Mg replacing Si at a full screw dislocation in SiC in F-43m (Burgers vector 1/2⟨110⟩, line along ⟨110⟩, core structure: glide set, reconstructed with a double period, one defect per 12.3 Å of line) was studied in HSE06 on r2SCAN geometries (remark: the same calculation in r2SCAN missed its lab check in Si), where its segregation energy from the bulk (charge state -1) to the dislocation core (charge state 0), Fermi level at mid-gap, sign chosen so that positive means attraction equals 1.98 eV, its dislocation binding energy of the defect with charge 0, positive if attractive equals 2.30 eV, its dislocation binding energy of the defect with charge -1, positive if attractive equals 1.91 eV and its dislocation binding energy of the defect with charge -2, positive if attractive equals 1.27 eV.